## a-InGaZnO4 (low density, 5.24 g/cc), O atom (neighbours Ga at 1.87 Å (which has 3 O), In at 2.11 Å (4 O), In at 2.22 Å (4 O); 2.26 Å from the defect) at an O vacancy holding one H (charge +1; as H on metal; the missing O was bonded to 1 In, 1 Ga and 1 Zn; nearest metals Ga at 1.6 Å, Zn at 2.1 Å, In at 2.5 Å, Zn at 3.0 Å and In at 3.6 Å)
HSE06 on r2SCAN geometries results
remark: such values missed their lab check; a learned potential made the glass; the sign means little, as η is near 1
nuclear quadrupole coupling constant C_Q of ¹⁷O: -3.88 MHz
ηQ: 0.96